DFT-PBEsol predicts that Cu4YLaLi2P4 (P-3m1, no. 164) (2 + 2 superlattice) has a formation energy per atom of -0.86 eV atom⁻¹.
PET-OMat-S (machine-learned potential) gives Cu3C (copper carbide) (R-3c, no. 167) a formation energy per atom of 0.58 eV atom⁻¹.
DFT-PBEsol predicts that the Ba-Li-Ag-Ga compound BaLiAgGa (P21/m, no. 11) (2 + 2 superlattice) has a formation energy per atom of -0.26 eV atom⁻¹.
DFT-r2SCAN predicts that the Ta-Nb-Ga compound TaNbGa (I4mm, no. 107) has a formation energy per atom of -0.20 eV atom⁻¹.
DFT-r2SCAN gives the Co-Pt-Cu-Ni compound Co4Pt2Cu3Ni3 (Pmm2, no. 25) (1 + 1 superlattice) (remark: doubtful: it includes the strain energy of another functional's geometry) a formation energy per atom of 0.03 eV atom⁻¹.
DFT-r2SCAN gives InSeS (C2/m, no. 12) a formation energy per atom of -0.61 eV atom⁻¹.
DFT-HSE06 gives Li2Lu2Pd2SiGe (R3m) (2 + 2 superlattice) a formation energy per atom of -0.82 eV atom⁻¹.
DFT-HSE06 predicts that TaRuGe (tantalum ruthenium germanide) (Pnma, no. 62) has a formation energy per atom of -0.53 eV atom⁻¹.
rMS-RPBEl gives B19 TiAu (Pmma) (remark: doubtful) a formation energy per atom of -0.55 eV atom⁻¹.
RPA@r²SCAN predicts that the Nb-Ru-Ti compound NbRu2Ti (P4/mmm, no. 123) has a formation energy per atom of -0.51 eV atom⁻¹.
MS-B86bl gives the Nb-Zn compound Nb3Zn (Pm-3n, no. 223) (remark: doubtful: it includes the strain energy of another functional's geometry) a formation energy per atom of 0.00 eV atom⁻¹.
DFT-r2SCAN gives the Ir-Pt-Co compound Ir3PtCo2 (P3m1, no. 156) (remark: doubtful: it includes the strain energy of another functional's geometry) a formation energy per atom of 0.06 eV atom⁻¹.
PET-MAD-S 1.6+D3(BJ) (machine-learned potential) predicts that HfRb2F4Br2 (C2/m, no. 12) has a formation energy per atom of -3.18 eV atom⁻¹.
DFT-PBEsol predicts that GaAl2WTiHf (Cm, no. 8) (1 + 1 superlattice) has a formation energy per atom of -0.30 eV atom⁻¹.
PET-OMat-S (machine-learned potential) gives Na2Cu2BrClI2 (P3m1) (2 + 2 superlattice) a formation energy per atom of -0.96 eV atom⁻¹.
LAK gives ordered InSeTe0.5S0.5 (Cm, no. 8) (1 + 1 superlattice) (remark: doubtful: it includes the strain energy of another functional's geometry) a formation energy per atom of -0.46 eV atom⁻¹.
r²SCAN+D3(BJ) predicts that Po3AsP (P2/c, no. 13) (2 + 2 superlattice) has a formation energy per atom of 0.18 eV atom⁻¹.
DFT-r2SCAN gives the Ta-Pd-Pt-Ni compound TaPdPtNi (P4/nmm, no. 129) (1 + 1 superlattice) a formation energy per atom of -0.54 eV atom⁻¹.
DFT-PBEsol gives the Cr-Co-Ru compound CrCo2Ru (I-4m2, no. 119) a formation energy per atom of 0.07 eV atom⁻¹.
DFT-PBEsol predicts that Bi2CuFe3Sb2Te4 (Pm, no. 6) (1 + 1 superlattice) (remark: not the ground state) has a formation energy per atom of 0.28 eV atom⁻¹.
PET-OMAD-S (machine-learned potential) gives ordered Mg0.25Cd0.25Zn0.5Se (Pmm2, no. 25) a formation energy per atom of -0.77 eV atom⁻¹.
DFT-PBEsol predicts that ordered ScZr1.5Ti1.5P2 (Pmn21, no. 31) (2 + 2 superlattice) has a formation energy per atom of -1.13 eV atom⁻¹.
MACE-MPA-0 (machine-learned potential) gives the Pt-Au-Ag compound PtAuAg2 (R-3m, no. 166) (1 + 1 superlattice) a formation energy per atom of -0.04 eV atom⁻¹.
DFT-HSE06 predicts that the Mo-Mn-Fe-Ga compound MoMnFeGa (F-43m, no. 216) (remark: doubtful: it includes the strain energy of another functional's geometry) has a formation energy per atom of 0.59 eV atom⁻¹.